First-principles data

Na substituting for Li (6-fold site) in Li2MgCoF6 (R3) (1 in 8) was studied in DFT-PBEsol, where its substitutional energy equals 0.62 eV.

Within HISS, a thin film exposing the (10$\bar{1}$0) face of MnNi$_{5}$ (~7 Å thick ({11-20} of the parent hexagonal lattice), outermost Ni replaced by Pt) is found to have a calculated E$_{gap}$ of 0.00 eV.

An indium dopant on a cadmium site in tetragonal CuCd$_{2}$GaTe$_{4}$ (I$\bar{4}$2m) (1-in-8 replacement) was studied in DFT-r2SCAN, where its substitutional energy equals 0.95 eV.

A neutral lithium interstitial in tetragonal HfSiC$_{2}$ (P$\bar{4}$m2) (32-atom supercell, elemental reference states) was studied in SOGGA11 (remark: doubtful), where its defect formation energy equals -0.79 eV.

Within HSE06+D3(BJ), an iodine dopant on a selenium site (site 5 of 6) in monoclinic TaW$_{3}$S$_{2}$Se$_{6}$ (Pm) (1-in-12 replacement) is found to have an average DOS within approximately ±0.4 eV of the Fermi level of 0.177 states/eV per atom.

Within optB88-vdW, the (111) surface of L12 TaRh3 (Pm-3m) (17.8 Å film) is found to have an electron work function of 5.28 eV.

Within DFT (LDA), the (110) surface of Sr2CaIn2As4 (C2/m) (8.1 Å film) (remark: doubtful: it includes the strain energy of another functional's geometry) is found to have a specific surface energy of 0.76 J m-2.

A germanium dopant on an oxygen site in LiNbO3-type zinc metastannate (1-in-24 replacement) was studied in DFT-PBEsol, where its calculated maximum gap around the Fermi energy equals 0.963 eV and its calculated gap between the highest occupied and lowest unoccupied levels equals 0.240 eV. In the lab, undoped ZnSnO3 (R3c) shows a band gap of 3.4 eV.